Computed values

Crystal & Space group & Case & Method & Remark & Result \\
\hline
Sr2Pb & Pnma, orthorhombic & - & PBEsol & - & theoretical bandgap energy 0.00 eV \\
BaHBr2 & Pm & - & rSCAN & doubtful: it includes the strain energy of another functional's geometry & formation energy from the elements -1.96 eV/atom \\
Zr5TiC6 & C2/m & (100) surface, 20.8 Å film & PET-OMAD-S (machine-learned potential) & - & surface energy 1.71 J m-2 \\
BaCa2Sn & Cmcm & (001) surface, 13.5 Å film & r²SCAN+SOC & - & WF 2.40 eV \\
Pt3Ag4 & R3 & - & WC & - & DOS within ~0.4 eV of EF 0.673 states/eV per atom \\
BaIn3Bi2 & C2/m, monoclinic & (110) surface, t_film = 10.6 Å & HSE06 & - & WF 3.47 eV \\
LaZnNiGe2 & I-4m2, tetragonal & (100) surface, t_film = 8.3 Å & vdW-DF2 & doubtful: it includes the strain energy of another functional's geometry & surface energy 0.75 J m-2 \\
SrYAgSe3 & C2/m, monoclinic & point defect Ar_i^0, 36 atoms/cell & r2SCAN & - & theoretical largest eigenvalue gap in the neighborhood of the Fermi level 1.161 eV; theoretical E_LUMO − E_HOMO 1.161 eV \\
K2W2O7 (dipotassium ditungstate) & P2_1/c, monoclinic & (010) surface, t_film = 13.7 Å & LDA & - & surface energy 0.31 J m-2 \\
MgCdS2 & Pmc2_1, orthorhombic & (010) surface, t_film = 14.1 Å & BEEF-vdW & doubtful: it includes the strain energy of another functional's geometry & surface energy 0.44 J m-2 \\
ZnGa2O4 & I41/amd & Ag substituting for Ga, 1 in 8 & r2SCAN & - & substitution energy 5.98 eV \\
Y2AuP2O & C2/m, monoclinic & point defect Cl_O, 1 out of 6 & PBEsol & - & substitution energy 3.28 eV \\
CaRuPtSi2 & I-4m2 & Ga substituting for Si, 1 in 10 & r2SCAN & - & substitution energy 0.57 eV \\
Y2Rh2Zn & C2/c, monoclinic & - & HSEsol & - & DOS within ~0.2 eV of EF 0.407 states/eV per atom \\
Cu & Fm-3m & Ga substituting for Cu, 1 in 27 & r2SCAN & - & substitution energy -0.47 eV \\
FeW7B4 & Amm2, orthorhombic & far configuration & MS-PBEl & - & DOS within ~0.4 eV of EF 0.512 states/eV per atom; degree of spin polarisation around EF -4.34 %; net spin magnetization integrated over the cell 4.075 Bohr magnetons; maximum site-projected spin moment 2.031 Bohr magnetons \\
Ag4Cl2IBr & I-4, tetragonal & - & PBEsol & - & polycrystalline longitudinal sound velocity 2.834 km s⁻¹; S-wave velocity of the polycrystalline material 0.853 km s⁻¹; elastic Debye temperature θD 95.07 K \\
Rh4LiSn7 & P1 & middle pair & HSE06 & doubtful: it includes the strain energy of another functional's geometry & energy of the pair relative to the two isolated defects 0.107 eV \\
Hf6InN & R-3, rhombohedral & (11-20) surface, t_film = 4.2 Å & PBEsol & - & surface energy 2.06 J m-2 \\
Sc3Ir2Ni & P-3m1, trigonal & point defect Co_Ir (site 2 of 3), 1 out of 12 & PBEsol & - & DOS within ~0.4 eV of EF 0.500 states/eV per atom \\
Sc5Ru4In & P4/mmm, tetragonal & (110) surface, t_film = 6.8 Å & HSE06 & - & WF 4.17 eV \\
Ca3IrSn3 & C2/m, monoclinic & (110) surface, t_film = 8.4 Å & PBEsol & - & surface energy 0.92 J m-2 \\
Fe9PtPd2 & P-3m1, trigonal & (0001) surface, t_film = 6.4 Å & EAM (force field) & - & surface energy 1.43 J m-2 \\
Nb6Mo5Al & C2/m, monoclinic & point defect Ti_Nb (next to 2 Al, 6 Mo and 6 Nb), 1 out of 12 & PBEsol & - & DOS within ~0.4 eV of EF 0.675 states/eV per atom \\
MnCo3Ni4Al8 & I4/mmm, tetragonal & - & PBEsol+DMFT & - & theoretical bandgap energy 0.00 eV \\
Pd3Ni3Ag2AuIn6 & R3 & - & PET-OMat-S (machine-learned potential) & - & polycrystalline shear modulus in the Voigt-Reuss-Hill approximation 28.28 GPa; Young's modulus (Voigt–Reuss–Hill average) 77.30 GPa; ω_max(Γ) of the simulation cell 224.7 cm-1; enthalpy of mixing ΔH_mix from the P3m1 end members PdNiAuIn2 and PdNiAgIn2 1.019 meV atom⁻¹; isotropic Poisson ratio (VRH) 0.366; polycrystalline longitudinal sound velocity 3.767 km s⁻¹ \\
In3Ga3SSe5 & Cm & sheet, 2 layers & r²SCAN+D3(BJ) & doubtful & E_vac − E_VBM 5.81 eV \\
K3In2Br5 & I4/mmm, tetragonal & (110) surface, t_film = 13.0 Å & HSE06 & - & E_vac − E_VBM 5.14 eV \\
MgZn6O7 & R3m, rhombohedral & point defect V_O^0 (site 5 of 7), 42-atom supercell, referenced to the pure elements & SOGGA & doubtful: it includes the strain energy of another functional's geometry & E_f 3.70 eV \\
L12 MnNi3 & Pm-3m & (311) surface, 4.2 Å film & PBEsol & - & net spin moment 1.34 μ_B/atom \\
GeP (germanium monophosphide) & - & point defect Se_P in a sheet, 1 out of 24 & HSE06 & - & theoretical largest eigenvalue gap in the neighborhood of the Fermi level 1.902 eV; theoretical E_LUMO − E_HOMO 0.000 eV \\
SrLa4 & I4/mmm, tetragonal & (110) surface, t_film = 7.8 Å & PBEsol & - & surface energy 0.68 J m-2 \\